Sb<sub>2</sub>(SO<sub>4</sub>)<sub>3</sub> (antimony(III) sulfate) (R-3) by r2SCAN → energy separation between the two highest valence bands 0.01 eV
Li5AlO4 (Pbca) by r2SCAN → energy separation between the two highest valence bands 0.00 eV
KAuF<sub>4</sub> (potassium tetrafluoroaurate) (I4/mcm) by r2SCAN → energy separation between the two highest valence bands 0.00 eV
CaAg<sub>2</sub>SiSe<sub>4</sub> (I222) by r2SCAN+rVV10 → energy separation between the two highest valence bands 1.71 eV
Tl4Pa3SbO12 (Im-3m) by r2SCAN → energy separation between the two highest valence bands 0.00 eV
C12H14Cl2N2Zn (C2/c) by r2SCAN+rVV10 → energy separation between the two highest valence bands 0.00 eV
Sc<sub>3</sub>AlTe<sub>6</sub> (Cmc2<sub>1</sub>) by r2SCAN+rVV10 → energy separation between the two highest valence bands 0.17 eV
BaMg<sub>2</sub>As<sub>2</sub> (Fddd) by r2SCAN+rVV10 → energy separation between the two highest valence bands 0.00 eV
C<sub>2</sub>H<sub>6</sub>N<sub>8</sub>O<sub>4</sub> (P-1) by r2SCAN+rVV10 → energy separation between the two highest valence bands 0.00 eV
SrZnS<sub>2</sub> (Pnma) by r2SCAN → energy separation between the two highest valence bands 0.00 eV
CsKPo (P4/nmm) by r2SCAN+rVV10 → energy separation between the two highest valence bands 0.00 eV
C<sub>10</sub>H<sub>5</sub>ClO<sub>3</sub> (P-1) by r2SCAN+rVV10 → energy separation between the two highest valence bands 0.01 eV